Calculated properties

low-density a-InGaZnO$_4$ (ρ = 4.75 g/cm³), O atom (of a hydroxyl; neighbours Zn at 1.96 Å (which has 4 O), Zn at 2.02 Å (4 O), In at 2.52 Å (5 O); H at 0.963 Å; 0.96 Å from the defect) at interstitial H (charge +1; as a hydroxyl; nearest metals Zn at 2.6 Å, Zn at 2.6 Å and In at 3.1 Å)
functional: LAK ΔSCF on r2SCAN geometries
remark: a learned potential made the glass; without the cell's charged background, about 0.2 eV higher per unit of positive charge
O 1s core-level binding energy shift relative to the O average in the defect-free film: 2.25 eV

β-Si3N4(0001) with 6.0 NH2 and 6.0 NH per nm², O atom (bonded to C and Hf; accepting an H bond from N; one of 4 alike) of intact adsorbed Hf(OiPr)4, coverage 0.67 per nm²
functional: r2SCAN ΔSCF on r2SCAN+rVV10 geometries
remark: not checked against measurements
core-level O 1s binding-energy shift (relative to O bonded to C and Hf in gaseous Hf(OiPr)4): -1.45 eV
initial-state part of the O 1s shift (relative to O bonded to C and Hf in gaseous Hf(OiPr)4): -0.60 eV
final-state (screening) part of the O 1s shift (relative to O bonded to C and Hf in gaseous Hf(OiPr)4): -0.85 eV

Mo(110)-(2×1) with 0.5 ML of O in threefold hollow sites, O atom (in C8H8O2Ru; bonded to C, and to 2 Mo of the surface) of reacted tricarbonyl(1,3-cyclohexadiene)ruthenium (split into C8H8O2Ru (on Mo and O) and CO (on Mo)), adsorption density 0.89 nm⁻²
functional: r2SCAN ΔSCF on r2SCAN+rVV10 geometries
remark: not checked against measurements; other products may be lower
core-level O 1s binding-energy shift (relative to O bonded to C in gaseous Ru(chd)(CO)3, after adding the adsorbate-free surface's work function): -2.39 eV
initial-state part of the O 1s shift (relative to O bonded to C in gaseous Ru(chd)(CO)3, after adding the adsorbate-free surface's work function): 0.57 eV
final-state (screening) part of the O 1s shift (relative to O bonded to C in gaseous Ru(chd)(CO)3, after adding the adsorbate-free surface's work function): -2.96 eV

metal-insulator-metal stack (amorphous HfO$_2$, TiN(001) electrodes), O atom (bonded to 2 Hf at 2.00 Å and 1 Ti at 2.04 Å; 2.9 Å from the defect's centre; 2.0 Å into the amorphous HfO2 from the electrode's outer plane) at O on N's site (in the electrode's outer plane) in a stack
functional: LAK ΔSCF on r2SCAN geometries
remark: atoms' shifts narrowly missed their lab check; one small model of the interface; the stack has a lower, rebuilt form; the shift's zero is unsure by a few tenths of an eV
O 1s XPS peak shift toward higher binding energy relative to the mean line of defect-free a-HfO$_2$ at 3–5.5 Å from the metal: -0.41 eV